formula, symmetry, system, method, result
Zr3Cu4Ge2, P-62m, "+2% uniaxial strain along [1-100], other dimensions held", GGA-PBEsol, mean distance to the nearest neighbour 2.534 Å; shortest distance from Ge to its first shell of neighbours 2.484 Å; longest distance from Ge to its first shell of neighbours 2.790 Å
TiOCl (titanium(III) oxide chloride), -, sheet, GGA-PBEsol, mean distance to the nearest neighbour 2.129 Å; height between the outermost atoms 4.919 Å; lattice constant a 3.208 Å; lattice constant b 3.986 Å; mean distance from the Ti site to its 6 nearest neighbours 2.148 Å
IrPtSi2, Pmn21, with the lattice vectors of IrNiSi2, GGA-PBE, mean distance to the nearest neighbour 2.372 Å; mean distance from the Pt site to its 10 nearest neighbours 2.589 Å
Ti2SiGe, Pmmm, "+1.6% uniaxial strain along [100], other dimensions held", GGA-PBEsol, mean distance to the nearest neighbour 2.636 Å; shortest distance from Ti to its first shell of neighbours 2.636 Å; longest distance from Ti to its first shell of neighbours 2.877 Å
VIr3, Pm-3m, on the lattice of TaIr3, GGA-PBEsol, mean distance to the nearest neighbour 2.746 Å; mean distance from the V site to its 12 nearest neighbours 2.746 Å
zinc aluminate spinel, -, "(001)-plane biaxial strain: +2.4%, cell clamped out of plane", r²SCAN, mean distance to the nearest neighbour 1.932 Å; shortest distance from Zn to its first shell of neighbours 1.988 Å; longest distance from Zn to its first shell of neighbours 1.988 Å
MnSbSe2I, C2/m, "(001)-plane biaxial strain: +4.5%, cell clamped out of plane", GGA-PBE, mean distance to the nearest neighbour 2.699 Å; shortest distance from Se to its first shell of neighbours 2.612 Å; longest distance from Se to its first shell of neighbours 2.921 Å
Ba2ZrSnO6, P4/mmm, with the lattice vectors of Pb2ZrSnO6, GGA-PBEsol, mean distance to the nearest neighbour 2.213 Å; mean distance from the Ba site to its 12 nearest neighbours 2.905 Å
PtGe (platinum monogermanide), F-43m, with the lattice vectors of SnGe, GGA-PBE, mean distance to the nearest neighbour 2.687 Å; mean distance from the Pt site to its 4 nearest neighbours 2.687 Å
Hf2TiNiSi4, Pm, +3.6% shear deformation between [100] and [010], r²SCAN, mean distance to the nearest neighbour 2.420 Å; shortest distance from Ni to its first shell of neighbours 2.224 Å; longest distance from Ni to its first shell of neighbours 2.283 Å
In3ScAl2N6, P31m, on the lattice of Ga3ScAl2N6, GGA-PBEsol, mean distance to the nearest neighbour 1.887 Å; mean distance from the In site to its 4 nearest neighbours 2.023 Å
LiZr4N4Cl4, R-3m, "(0001)-plane biaxial strain: +1.5%, cell clamped out of plane", PBE+D3(BJ), mean distance to the nearest neighbour 2.310 Å; shortest distance from Zr to its first shell of neighbours 2.050 Å; longest distance from Zr to its first shell of neighbours 2.205 Å